First-principles data

Within r²SCAN+rVV10, a parallel bilayer of boron phosphide on MoS2 with its upper layer shifted 1/6 of the cell's long diagonal from AbA Ab stacking (sites lettered from the bottom, anions in capitals, strained to a common lattice, AbA Bc is at 1/3) (remark: not checked against measurements) is found to have an energy relative to AbA Bc stacking of 27.75 meV per unit cell, a vertical distance between the nearest atomic planes of adjacent layers of 3.560 Å and an out-of-plane potential difference (top minus bottom, in vacuum) of 150.4 mV.